| Compound | Case | Method | Remark | Clean-wall barrier for an equal wall area [eV] |
|---|---|---|---|---|
| Hf-for-Al substitution at the (10$\bar{1}$0) 180° domain wall of wurtzite-structure AlN | zigzag-type IDB*, defect charge state +1, defect coverage of one per 185 Å² of wall, planar wall displacement | r2SCAN+rVV10 | not checked against measurements | 6.034 |
| Al in place of Hf paired with a vacancy of O at the 180° domain wall on (110) in polar orthorhombic (Pca21) Hf0.5Zr0.5O2 | with the tetragonal pattern reversed and the polar layers in register, cations ordered in planes that alternate along c, charge +1, defect at (0, 0, 0) and (0.25, -0.25, 0.25) of the non-polar parent's cell, 3-fold O site, one defect per 74 Å² of wall, wall moving with oxygen crossing the cation plane | PBEsol on r2SCAN+rVV10 geometries | not checked against measurements; depends on the cell's width | 0.256 |
| Al in place of Zn at the 180° domain wall on (21-30) in wurtzite ZnO | an IDB* with a kink every 2½ cells, whose step moves those kinks, charge +1, one defect per 89 Å² of wall | HSE06 on r2SCAN+rVV10 geometries | not checked against measurements | 0.486 |
| protonic defect bonded to O at the (100) 180° domain wall of ferroelectric orthorhombic HfO$_2$ (space group Pca2₁) | with the tetragonal pattern reversed and the polar layers in register, charge +1, defect at (0.25, 0.75, 0.25) of the non-polar parent's cell, 3-fold O site, one defect per 51 Å² of wall, wall moving with oxygen crossing the cation plane | r2SCAN+rVV10 | not checked against measurements | 0.097 |
| Gd on the Hf sublattice at the 180° domain boundary on (010) in polar orthorhombic HfO$_2$ (Pca2_1, No. 29) | defect at (0, 0, 0) of the nonpolar prototype cell, charge state -1, one per 53 Å² of a wall that preserves the tetragonal pattern and polar-layer registry and moves with each O staying in its cation tetrahedron | r2SCAN on r2SCAN+rVV10 geometries | not checked against measurements | 0.282 |
| Sc substituting for Al paired with an N vacancy at the 180° domain wall on (11$\bar{2}$0) in wurtzite AlN | inversion boundary with armchair geometry, translated as a flat plane, one defect of charge +1 per 107 Å² of boundary, on sites (0.333, 0.667, 0) and (0.333, 0.667, -0.5) of the nonpolar prototype cell | HSE06 on r2SCAN+rVV10 geometries | not checked against measurements | 2.017 |
| Gd in place of Zr at the 180° domain wall on (100) in polar orthorhombic (Pca21) ZrO2 | with the tetragonal pattern reversed and the polar layers in register, charge -1, defect at (0, 0, 0) of the non-polar parent's cell, one defect per 51 Å² of wall, wall moving with oxygen crossing the cation plane | r2SCAN+rVV10 | not checked against measurements | 0.077 |
| Ce in place of Hf at the 180° domain wall on (100) in polar orthorhombic (Pca21) Hf0.5Zr0.5O2 | with the tetragonal pattern reversed and the polar layers in register, cations ordered in planes that alternate along c, charge 0, defect at (0, 0, 0) of the non-polar parent's cell, one defect per 51 Å² of wall, wall moving with oxygen crossing the cation plane | r2SCAN on r2SCAN+rVV10 geometries | not checked against measurements | 0.105 |
| N in place of O at the 180° domain wall on (100) in polar orthorhombic (Pca21) HfO2 | with the tetragonal pattern reversed and the polar layers in register, charge -1, defect at (0.25, 0.75, 0.25) of the non-polar parent's cell, 3-fold O site, one defect per 51 Å² of wall, wall moving with oxygen crossing the cation plane | r2SCAN on r2SCAN+rVV10 geometries | not checked against measurements | 0.090 |
| La on the Zr sublattice at the 180° domain boundary on (010) in polar orthorhombic ZrO$_2$ (Pca2_1, No. 29) | defect at (0, 0, 0) of the nonpolar prototype cell, charge state -1, one per 54 Å² of a wall that preserves the tetragonal pattern and polar-layer registry and moves with each O staying in its cation tetrahedron | r2SCAN+rVV10 | not checked against measurements | 0.096 |
| Si in place of Zn at the 180° domain wall on (21-30) in wurtzite ZnO | an IDB* with a kink every 2½ cells, whose step moves those kinks, charge +2, one defect per 89 Å² of wall | r2SCAN on r2SCAN+rVV10 geometries | not checked against measurements | 0.486 |
| Mo_Nb defect at the (11$\bar{2}$0) 180° domain wall in R3c LiNbO$_3$ | Y wall, defect charge +1, fractional position (0, 0, 0) in the non-polar parent's rhombohedral cell, areal density one defect per 82 Å² | PBEsol on r2SCAN+rVV10 geometries | not checked against measurements | 0.172 |
| Y_Hf–V_O complex at the head-to-tail 90° (011) domain wall in orthorhombic Pca21 HfO$_2$ | a twin that exchanges b and c, by the operation (a,c,b), charge +1, defect at (0, 0, 0) and (0.25, -0.25, -0.25) of the non-polar parent's cell, 3-fold O site, one defect per 74 Å² of wall, wall moving with oxygen staying in its cation tetrahedron | LDA on r2SCAN+rVV10 geometries | not checked against measurements | 0.088 |
| Sc substituting for Ga paired with an N vacancy at the 180° domain wall on (10$\bar{1}$0) in wurtzite GaN | IDB* zigzag inversion boundary, net charge +1 on the defect, crystal coordinates (0.333, 0.667, 0) and (-0.333, 0.333, 0) in the non-polar parent cell, defect density on the wall 1 per 99 Å², wall moving as a whole flat front | r2SCAN+rVV10 | not checked against measurements | 3.439 |
| Si in place of Ga at the 180° domain wall on (10-10) in wurtzite GaN | the zigzag inversion boundary IDB*, charge +1, one defect per 99 Å² of wall, wall moving held flat | r2SCAN on r2SCAN+rVV10 geometries | not checked against measurements | 3.418 |
| a vacancy of O at the 180° domain wall on (100) in polar orthorhombic (Pca21) HfO2 | with the tetragonal pattern kept and the polar layers in register, charge 0, defect at (0.25, 0.75, 0.25) of the non-polar parent's cell, 3-fold O site, one defect per 51 Å² of wall, wall moving with oxygen staying in its cation tetrahedron | r2SCAN+rVV10 | not checked against measurements; depends on the cell's width | 0.308 |